* ordered InP0.2As0.6Sb0.2 (space group #8), v_As^{×} (site 2 of 3), periodic cell with 30 atoms: mBJ (remark: doubtful) net spin moment of the cell 0.250 μB, largest spin moment on one atom 0.027 μB
* aluminum phosphate (space group #82), v_P^{×}, biaxially strained by -1.5% in the (001) plane, cell of 48 atoms: PBEsol net spin moment of the cell 5 μB, largest spin moment on one atom 1.031 μB
* cubic BaZrO3 (space group Pm-3m), As substituting for O, 4.17% As: PBE net spin moment of the cell 1 μB, largest spin moment on one atom 0.321 μB
* Heusler TiFe2Sn (space group #225), v_Ti^{×}, periodic cell with 32 atoms: PBE (remark: doubtful: the moment doesn't fit the electron count, so bands are partly filled on this k-mesh) net spin moment of the cell 3.778 μB, largest spin moment on one atom 0.584 μB
* ordered Ge1.5Si1.5N4 (space group #174), v_N^{×} (next to 3 Si), periodic cell with 28 atoms: RPBE (remark: doubtful) net spin moment of the cell 0.998 μB
* rutile MgF2 (space group P42/mnm), neutral F vacancy, 24-atom cell: PBE+D3(BJ) (remark: doubtful: a missing or small moment may come from starting with too little spin, or none) net spin moment of the cell 0.000 μB, largest spin moment on one atom 0.000 μB
* cesium aluminum molybdate (space group #164), Al_Mo^{×}, periodic cell with 36 atoms: PBEsol net spin moment of the cell 3 μB, largest spin moment on one atom 0.795 μB
* ordered In0.4Ga0.6N (space group #8), v_N^{×} (site 2 of 5), periodic cell with 30 atoms: HSE06 (remark: doubtful) net spin moment of the cell 0.999 μB